DFT results

| formula | symmetry | theory | mean electron mass [electron masses] |
|---|---|---|---|
| InGaO3 | #8 | DFT (PBE) | 0.18 |
| AsNbO4 | #33 | DFT (PBE) | 2.89 |
| CdHgSTe | P2 | DFT (PBE) | 0.18 |
| CaMgNH | #5 | DFT (PBEsol) | 0.99 |